1. cyclo[CH(SiCl₃)CHCHCHCH](ads) → cyclo[CH(SiCl₂)CHCHCHCH](ads) + Cl(ads) on the Si-terminated (111) surface of C54-TiSi₂: harmonic transition-state theory on optB88-vdW//rev-vdW-DF2 (remark: the same calculation in rev-vdW-DF2 missed its lab check on barriers) log10 of the forward rate constant in s⁻¹ (200 °C) 3.3, log10 of the forward rate constant in s⁻¹ (300 °C) 5.3, log10 of the forward rate constant in s⁻¹ (400 °C) 6.6, log10 of the backward rate constant in s⁻¹ (300 °C, per site at unit coverages) 0.4, log10 of the reaction probability per collision from the gas (300 °C) -6.2
2. reaction Ru(chd)(CO)3* → Ru(cyclo[CH2CHCHCHCHCH])(CO)3* + H* on Ru(0001) precovered with 10.1 H per nm², 1.59 nm² cell, chd: 1,3-cyclohexadiene: harmonic transition-state theory on r2SCAN+rVV10//rev-vdW-DF2 (remark: the same calculation in rev-vdW-DF2 missed its lab check on clean surfaces' barriers; the search may have missed a lower arrangement of the layer; may be too fast, as any rise to the separated fragments isn't counted) log10 of the forward rate constant in s⁻¹ (200 °C) 6.5, log10 of the forward rate constant in s⁻¹ (300 °C) 7.8, log10 of the forward rate constant in s⁻¹ (400 °C) 8.8, log10 of the reaction probability per collision from the gas (300 °C, if the layer doesn't block it) 0.0